Compound, Symmetry, System, Functional, Remark, Mean electron effective mass [m_e]
layered hexagonal MgMoN2, -, uniaxial [11-20] strain of +0.5%, DFT-r2SCAN, -, 0.60
calcium mercury oxide Ca2HgO3, Immm, -, DFT-PBEsol, -, 0.31
C5H4N2O2, P21/m, under an applied pressure of 1 GPa, MS0, doubtful, 2.88
BaPdS2, Cmcm, -2% biaxial strain in the (001) plane, optB88-vdW, -, 0.53
BrLuO, Pmmn, fixed ScOBr cell, HLE17, -, 0.90
BaIn2O4, P21/m, -, DFT-r2SCAN, -, 0.34
rubidium lead rhodium fluoride RbPbRhF6, F-43m, under an applied pressure of 2 GPa, OFR2, -, 0.84
yttrium scandium oxide YScO4, Cm, "(001) biaxial strain, ε = +1%", DFT-PBEsol, doubtful, 4.30
SrLu2HfO6, R-3, -, LAK, -, 0.45
zirconium platinum sulfide ZrPtS4, P2/m, uniaxial [001] strain of -0.5%, TASK, -, 0.49
C2H2Cl4, P21/c, -, rev-vdW-DF2, doubtful, 3.43
AuKO8S2, P-1, -, HLE16, doubtful, 7.52
AlGaSSe2, Cm, ordered Cm structure with 57% unlike-atom pairs, DFT-r2SCAN, -, 0.24
GdAgS2, I41md, -, DFT-HSE06, -, 0.31
As2Ca3La3PS3, Cm, fixed Ca3Y3As2PS3 cell, DFT-HSE06, doubtful, 0.28
Hf4S9SeSn, P3m1, under an applied pressure of 4 GPa, r2SCAN+D3(BJ), -, 0.53
lanthanum yttrium oxide LaYO3, P-6m2, "(0001) biaxial strain, ε = -0.8%", DFT-PBEsol, -, 0.52
K2NiF4-type Ca2SiO4, I4/mmm, at 4 GPa, GLLB-SC, -, 0.68
calcium magnesium selenide CaMg5Se6, C2/m, "(100) biaxial strain, ε = -0.8%", DFT-PBEsol, -, 0.34
ordered PbS0.5Se0.5, -, 2D form, DFT-PBEsol, doubtful, 0.13
C4H10N2O4, Pccn, "under biaxial strain of +2% in the (010) plane, other dimensions fixed", HSE06+D3(BJ), -, 2.65
Ba4Bi2S, I4/mmm, -, DFT-r2SCAN, -, 0.30
sodium lithium hafnium fluoride NaLiHfF6, P312, -, TPSS, doubtful, 4.93
HfS2Se4Sn2, P3m1, -, rev-vdW-DF2, -, 0.42